Simulation summary

When interstitial Si (Si_i) in t-O2Zr is calculated with DFT (r2SCAN), the QTAIM charge of the Si atom with the defect in the +4 charge state is 3.30 e. We ran DFT (r2SCAN) on Mg at the Al(111)/TiN(111) coincidence interface with Ti-terminated TiN (substitutional solute on the Al sublattice at 3.6 Å from the interfacial plane, 0.90 nm² per solute, 13:12 supercell matching, rotation 16.1°, in-plane strain in TiN of -1.7% and -1.7%) (remark: not checked against measurements; an idealized interface, with no sites tried inside the TiN) and found that its energy of the segregated solute minus that of the solute on a substitutional site in bulk Al is 0.10 eV. We ran hybrid DFT (HSE06) on self-trapped holes (a peroxide at charge +2) in amorphous Ga-Zn oxide (Ga:Zn = 1:5) (on atoms within a few Å of an O site at the top of the valence band, originally bonded to Zn at 1.91 Å, Zn at 1.92 Å, Zn at 2.06 Å, Zn at 2.08 Å, Fermi level at the conduction band minimum, against the perfect film) (remark: a learned potential made the glass; not checked against measurements, and a related check on crystals missed; one site in one model) and found that its energy of formation for charge state +2 is 4.25 eV. When an N atom (in a molecule with no bond to the surface; bonded to 2 H and C; accepting an H bond from O) of intact adsorbed aniline on amorphous SiO2 with a surface OH density of 4.1 nm⁻² (adsorption density 0.69 nm⁻²) is calculated with HSE06 ΔSCF on r2SCAN+rVV10 geometries (remark: not checked against measurements; one small patch, and a learned potential made the glass; the surface is metastable, as it has a lower form), the ΔBE(N 1s) vs. N bonded to 2 H and C in C6H5NH2(g) is 0.02 eV.